Simulation summary

r2SCAN run on amorphous In-Zn oxide (In:Zn = 5:1), In atom (bonded to 6 O; 3.09 Å from the defect) at interstitial H (charge -1; as H on metal; nearest metals In at 1.9 Å, In at 1.9 Å, In at 3.1 Å, In at 3.3 Å and Zn at 3.4 Å) (remark: not checked against measurements; a learned potential made the glass; usually not the lowest form at this charge; without the cell's charged background, about 0.2 eV higher per unit of positive charge; with the core hole its sign may differ) finished: initial-state In 1s binding-energy shift (relative to its element's mean in the defect-free film) = -0.08 eV, initial-state In 1s binding-energy shift (relative to the same atom without the defect) = 0.01 eV
r2SCAN run on underdense amorphous InGaZnO₄ of density 5.53 g/cm³, In atom (bonded to 5 O; to 4 O without the defect; 3.46 Å from the defect) at an O vacancy holding one H (charge -1; as H on metal; the missing O was bonded to 3 In and 1 Zn; nearest metals Zn at 2.1 Å, In at 2.3 Å, In at 2.5 Å, In at 2.5 Å and In at 2.8 Å) (remark: not checked against measurements; a learned potential made the glass; it may ionize in a larger cell; metals trap two of the electrons, and in HSE06 such forms are almost never as stable as charge +1; without the cell's charged background, about 0.2 eV higher per unit of positive charge; with the core hole its sign may differ) finished: initial-state In 1s binding-energy shift (relative to its element's mean in the defect-free film) = 0.13 eV, initial-state In 1s binding-energy shift (relative to the same atom without the defect) = -0.04 eV
r2SCAN run on amorphous In-Ga-O with In:Ga = 1:1, In atom (bonded to 5 O; 3.71 Å from the defect) at an O vacancy (charge +2; the missing O was bonded to 1 In and 2 Ga; nearest metals Ga at 1.8 Å, In at 1.9 Å, Ga at 2.9 Å, Ga at 3.2 Å and In at 3.7 Å) (remark: not checked against measurements; a learned potential made the glass; without the cell's charged background, about 0.2 eV higher per unit of positive charge; with the core hole its sign may differ) finished: initial-state In 1s binding-energy shift (relative to its element's mean in the defect-free film) = 0.02 eV, initial-state In 1s binding-energy shift (relative to the same atom without the defect) = 0.21 eV
r2SCAN run on amorphous In-Zn-O with In:Zn = 1:2, In atom (bonded to 5 O; 2.64 Å from the defect) at interstitial H (charge +1; as a hydroxyl; nearest metals Zn at 2.4 Å, Zn at 2.4 Å, Zn at 2.5 Å, Zn at 2.6 Å and In at 2.6 Å) (remark: not checked against measurements; a learned potential made the glass; without the cell's charged background, about 0.2 eV higher per unit of positive charge; with the core hole its sign may differ) finished: initial-state In 1s binding-energy shift (relative to its element's mean in the defect-free film) = 0.24 eV, initial-state In 1s binding-energy shift (relative to the same atom without the defect) = 0.17 eV
r2SCAN run on amorphous In-Ga-Zn oxide (In:Ga:Zn = 2:1:3), In atom (bonded to 5 O; to 6 O without the defect; 2.56 Å from the defect) at an O vacancy (charge 0; the missing O was bonded to 2 In and 1 Zn; nearest metals In at 2.0 Å, Zn at 2.3 Å, In at 2.6 Å, Zn at 2.6 Å and In at 3.0 Å) (remark: not checked against measurements; a learned potential made the glass; it may ionize in a larger cell; with the core hole its sign may differ) finished: initial-state In 1s binding-energy shift (relative to its element's mean in the defect-free film) = 0.49 eV, initial-state In 1s binding-energy shift (relative to the same atom without the defect) = 0.32 eV
r2SCAN run on amorphous In-Ga-Zn oxide (In:Ga:Zn = 3:1:1), In atom (bonded to 5 O; 2.76 Å from the defect) at an O vacancy holding one H (charge +1; as H on metal; the missing O was bonded to 1 In and 2 Ga; nearest metals Ga at 1.9 Å, Ga at 2.2 Å, In at 2.8 Å, In at 3.4 Å and In at 3.5 Å) (remark: not checked against measurements; a learned potential made the glass; without the cell's charged background, about 0.2 eV higher per unit of positive charge; with the core hole its sign may differ) finished: initial-state In 1s binding-energy shift (relative to its element's mean in the defect-free film) = -0.03 eV, initial-state In 1s binding-energy shift (relative to the same atom without the defect) = 0.23 eV
r2SCAN run on a-In–Ga–Zn–O with cation ratio In:Ga:Zn = 2:3:1, In atom (bonded to 5 O; 3.95 Å from the defect) at an O vacancy (charge 0; the missing O was bonded to 1 In and 2 Ga; nearest metals Ga at 1.7 Å, Ga at 1.8 Å, In at 2.6 Å, In at 3.2 Å and Zn at 3.5 Å) (remark: not checked against measurements; a learned potential made the glass; with the core hole its sign may differ) finished: initial-state In 1s binding-energy shift (relative to its element's mean in the defect-free film) = 0.41 eV, initial-state In 1s binding-energy shift (relative to the same atom without the defect) = 0.01 eV
r2SCAN run on a-In–Ga–Zn–O with cation ratio In:Ga:Zn = 3:2:1, In atom (bonded to 5 O; 3.34 Å from the defect) at an O vacancy with two H 2.1 and 4.1 Å away (charge +2; as one H on metal and a hydroxyl; the missing O was bonded to 1 In and 2 Ga; the metals nearest to the vacant site are Ga at 2.4 Å, In at 2.5 Å, Ga at 2.6 Å, In at 3.2 Å and In at 3.3 Å) (remark: not checked against measurements; a learned potential made the glass; without the cell's charged background, about 0.2 eV higher per unit of positive charge; with the core hole its sign may differ) finished: initial-state In 1s binding-energy shift (relative to its element's mean in the defect-free film) = 0.24 eV, initial-state In 1s binding-energy shift (relative to the same atom without the defect) = 0.06 eV
r2SCAN run on amorphous In-Ga-Zn oxide (In:Ga:Zn = 5:1:3), In atom (bonded to 5 O and 1 H; to 6 O without the defect; 2.04 Å from the defect) at an O vacancy holding one H (charge +1; as H on metal; the missing O was bonded to 4 In; nearest metals In at 2.0 Å, In at 2.0 Å, In at 2.3 Å, In at 3.6 Å and In at 3.6 Å) (remark: not checked against measurements; a learned potential made the glass; without the cell's charged background, about 0.2 eV higher per unit of positive charge; with the core hole its sign may differ) finished: initial-state In 1s binding-energy shift (relative to its element's mean in the defect-free film) = 0.18 eV, initial-state In 1s binding-energy shift (relative to the same atom without the defect) = 0.63 eV
r2SCAN run on amorphous In-Zn oxide (In:Zn = 2:1), In atom (bonded to 5 O and 1 H; to 6 O without the defect; 1.85 Å from the defect) at an O vacancy with one H 4.4 Å away (charge -1; as H on metal; the missing O was bonded to 2 In and 2 Zn; the metals nearest to the vacant site are In at 1.8 Å, In at 2.0 Å, Zn at 2.2 Å, Zn at 3.2 Å and In at 3.5 Å) (remark: not checked against measurements; a learned potential made the glass; the structure isn't a minimum in HSE06; it may ionize in a larger cell; metals trap two of the electrons, and in HSE06 such forms are almost never as stable as charge +1; without the cell's charged background, about 0.2 eV higher per unit of positive charge; with the core hole its sign may differ) finished: initial-state In 1s binding-energy shift (relative to its element's mean in the defect-free film) = -0.10 eV, initial-state In 1s binding-energy shift (relative to the same atom without the defect) = 0.07 eV
r2SCAN run on a-In–Ga–Zn–O with cation ratio In:Ga:Zn = 1:3:6, In atom (neighbours O at 2.01, 2.03, 2.07 and 2.11 Å; nearest metal Zn at 2.96 Å), pristine structure from quench run 7 (remark: not checked against measurements; a learned potential made the glass) finished: initial-state In 1s binding-energy shift (relative to its element's mean in the defect-free film) = 0.32 eV
r2SCAN run on amorphous In2O3, In atom (bonded to 5 O; to 6 O without the defect; 2.55 Å from the defect) at an O vacancy holding one H (charge +1; as H on metal; the missing O was bonded to 4 In; nearest metals In at 2.2 Å, In at 2.3 Å, In at 2.3 Å, In at 2.6 Å and In at 3.9 Å) (remark: not checked against measurements; a learned potential made the glass; without the cell's charged background, about 0.2 eV higher per unit of positive charge; with the core hole its sign may differ) finished: initial-state In 1s binding-energy shift (relative to its element's mean in the defect-free film) = 0.49 eV, initial-state In 1s binding-energy shift (relative to the same atom without the defect) = 0.29 eV
r2SCAN run on a-In–Ga–Zn–O with cation ratio In:Ga:Zn = 1:3:2, In atom (neighbours O at 2.05, 2.09, 2.13, 2.15 and 2.15 Å; nearest metal Ga at 2.92 Å), pristine structure from quench run 8 (remark: not checked against measurements; a learned potential made the glass) finished: initial-state In 1s binding-energy shift (relative to its element's mean in the defect-free film) = 0.11 eV
r2SCAN run on amorphous In-Ga-Zn oxide (In:Ga:Zn = 10:1:1), In atom (bonded to 5 O; 2.87 Å from the defect) at interstitial H (charge +1; as a hydroxyl; nearest metals In at 2.8 Å, Zn at 2.8 Å, In at 2.9 Å, Ga at 3.4 Å and In at 3.7 Å) (remark: not checked against measurements; a learned potential made the glass; includes a lasting rearrangement of the glass; without the cell's charged background, about 0.2 eV higher per unit of positive charge; with the core hole its sign may differ) finished: initial-state In 1s binding-energy shift (relative to its element's mean in the defect-free film) = 0.03 eV, initial-state In 1s binding-energy shift (relative to the same atom without the defect) = -0.05 eV
r2SCAN run on amorphous In-Zn-O with In:Zn = 1:3, In atom (bonded to 5 O; 3.84 Å from the defect) at interstitial H (charge +1; as a hydroxyl; nearest metals Zn at 2.4 Å, In at 2.5 Å, Zn at 2.5 Å, In at 2.6 Å and Zn at 3.0 Å) (remark: not checked against measurements; a learned potential made the glass; without the cell's charged background, about 0.2 eV higher per unit of positive charge; with the core hole its sign may differ) finished: initial-state In 1s binding-energy shift (relative to its element's mean in the defect-free film) = 0.17 eV, initial-state In 1s binding-energy shift (relative to the same atom without the defect) = -0.01 eV
r2SCAN run on amorphous In-Ga oxide (In:Ga = 3:1), In atom (bonded to 6 O; 2.60 Å from the defect) at interstitial H (charge +1; as a hydroxyl; nearest metals In at 2.4 Å, In at 2.6 Å, In at 2.6 Å, In at 2.8 Å and In at 2.9 Å) (remark: not checked against measurements; a learned potential made the glass; without the cell's charged background, about 0.2 eV higher per unit of positive charge; with the core hole its sign may differ) finished: initial-state In 1s binding-energy shift (relative to its element's mean in the defect-free film) = 0.08 eV, initial-state In 1s binding-energy shift (relative to the same atom without the defect) = 0.05 eV